First-principles data

hybrid DFT (HSE06) predicts that Mg(Ga)–v(P) in zinc-blende GaP (charge -1, spin 1/2, about Cs symmetry, nucleus: Ga with 3 P at 2.38 to 2.46 Å, 3.62 Å from the atom with the most spin, mean of 2 alike) (remark: the isotropic part lacks core polarization) has a ⁶⁹Ga principal hyperfine coupling constant (smallest in magnitude) of 334 MHz, a gallium-69 hyperfine parameter along the principal axis of second-strongest coupling of 340 MHz and a largest-magnitude principal value of the ⁶⁹Ga hyperfine tensor of 370 MHz.
hybrid DFT (HSE06) predicts that O(N)–Si(Al) in wurtzite AlN (charge +1, spin 1/2, about Cs symmetry, nucleus: Al with 4 N at 1.87 to 1.92 Å, 3.02 Å from the atom with the most spin, mean of 2 alike) (remark: this charge is never the stable one; the isotropic part lacks core polarization) has an isotropic component of the aluminum-27 hyperfine interaction of 30.2 MHz and a ²⁷Al anisotropic hyperfine constant b (A∥ = a + 2b) of 1.75 MHz.
rev-vdW-DF2//r²SCAN+rVV10 gives the reaction O-H* + [Cu(iPr-amd)]2 → O-Cu2(iPr-amd)* + HiPr-amd (first ligand exchange; iPr-amd = N,N'-diisopropylacetamidinato) on hydroxylated α-Al2O3(0001), with 15.3 bridging OH per nm² (1.37 nm² cell) (remark: not checked against measurements) an energy of adsorption before reaction, with negative values for bound states of -1.42 eV, an E_rxn (separated products vs. separated reactants) of 0.12 eV, an overall reaction energy at the best site found, separated reactants to separated products of 0.04 eV, a product-complex energy relative to the separated reactants (products adsorbed, not yet desorbed) of -0.22 eV and an energy of desorption of the gaseous product of 0.34 eV.
harmonic transition-state theory on rev-vdW-DF2 predicts that cyclo[C(CH₂CH₃)CH₂CH₂CH₂CH₂]* → cyclo[C(CH₂CH₃)CH₂CH₂CH₂CH]* + H* on Co/Si-terminated CoSi₂(110) (remark: this method missed its lab check on barriers) has a log₁₀ of the forward rate constant kf (s⁻¹) at 200 °C of 7.6, a log₁₀ of the forward rate constant kf (s⁻¹) at 300 °C of 8.6, a log₁₀ of the forward rate constant kf (s⁻¹) at 400 °C of 9.3 and a log10 of the site-normalized backward rate constant in s⁻¹ at unit coverages, 300 °C of 6.6.
DFT (r2SCAN) gives an added Cl atom in TiSi2 (Fddd) (having taken the site of one Si, which it pushed off, with a the shortest axis and c the longest) a defect relaxation volume (192-site supercell) of 21.7 Å³, a minimum interatomic distance between the defect atom and Ti of 2.49 angstrom and a QTAIM charge of the Cl defect atom of -0.83 e.
LAK with a full core hole on r²SCAN geometries gives an O atom (neighbours Ga at 1.83 Å (which has 4 O), Ga at 1.84 Å (4 O), Zn at 1.94 Å (4 O); 2.25 Å from the defect) at an O vacancy (charge 0; the missing O was bonded to 2 Ga and 1 Zn; nearest metals Ga at 1.4 Å, Ga at 1.7 Å, Zn at 2.3 Å, Ga at 3.1 Å and Ga at 3.1 Å) in amorphous gallium zinc oxide with an atomic Ga:Zn ratio of 2:1 (1 eV broadening, energies calibrated against the measured ZnO peak) (remark: such values missed their lab check; a learned potential made the glass) an O K-edge XANES onset energy at σ = 0.25 Mb of 532.63 eV, an intensity-weighted mean energy of the O K-edge absorption (528–548 eV) of 538.85 eV, an oxygen K-edge absorption peak energy (1st of 2 peaks) of 535.3 eV and an O K-edge XAS peak position (peak 2 of 2) of 545.9 eV.
r²SCAN-D4/SMD//B3LYP-D4 predicts that the Si-O bond-breaking step in wet etching of SiO₂ (modeled by the Si(OH)₂F-OSiH₃ cluster) by liquid water (in water alone, 1 additional explicit solvent water, associative mechanism) (remark: this method missed its lab check; a structure keeps a stray imaginary mode) has a ΔG of the second intermediate vs. separated reactants (adduct, 25 °C) of 50.1 kJ mol⁻¹.
HSE06-D3(BJ)//r²SCAN+rVV10 gives the reaction H(g) + F* → HF(g) (abstraction by a radical) at a surface Ge atom on Ge(111) surface with F termination (1.25 nm² supercell) (remark: not checked against measurements) an energy of adsorption before reaction, with negative values for bound states of -0.02 eV, an E_rxn (separated products vs. separated reactants) of -1.43 eV, a product-complex energy relative to the separated reactants (products adsorbed, not yet desorbed) of -1.79 eV and an energy of desorption of the gaseous product of 0.36 eV.
optB88-vdW//rev-vdW-DF2 predicts that AlCl3 adsorbed on Al-terminated θ-CuAl2(001) precovered with 3.8 (Cp) per nm² (1.83 nm² cell) (remark: the same calculation in rev-vdW-DF2 missed its lab check on clean surfaces; the surface itself rearranges; the search may have missed a lower arrangement of the layer; the clean surface's cell may differ in width; it binds differently on the clean surface) has a ΔE_ads relative to the clean surface (positive = weaker adsorption) of 0.52 eV.
harmonic transition-state theory on RPBE//rev-vdW-DF2 gives the dissociation of adsorbed CHCHCHCHCCH into adsorbed CHCCHCHCHC and H on the N/Ti-terminated TiN(100) surface a log₁₀ of the forward rate constant kf (s⁻¹) at 200 °C of -0.6, a log₁₀ of the forward rate constant kf (s⁻¹) at 300 °C of 1.8, a log₁₀ of the forward rate constant kf (s⁻¹) at 400 °C of 3.4 and a log10 of the site-normalized backward rate constant in s⁻¹ at unit coverages, 300 °C of 9.2.
PBE0-D3(BJ)/SMD//B3LYP-D4 predicts that HO₂⁻-induced Hf–O scission in Hf(OH)₃-OHf(OH)₃ (a cluster mimicking HfO₂) in aqueous medium via a pathway that preserves the reagent's O–O bond (microsolvated by 3 extra waters, 1 mol/L etchant, metal binds the entering ligand first) (remark: this method missed its lab check; the metal has fewer neighbors than in many solids, so may react far more easily than its film; the metal may hold too few waters; ωB97M-V's barriers on metals are below measured ones; forms with a further bridge, which can be much lower, were left out) has an effective activation Gibbs energy at 25 °C (maximum rise above the lowest preceding minimum, reactants included) of 36.7 kJ mol⁻¹ and a log10 of the per-bond transition state theory rate in s⁻¹ at 25 °C in 1 M etchant of 6.4.
rev-vdW-DF2 predicts that the reaction CH3OH* → CH3* + OH* on Rh(111) precovered with 1.9 (MeCp) per nm² (supercell area of 1.57 nm²) (remark: not checked against measurements) has a reaction energy with each species adsorbed separately of -0.22 eV.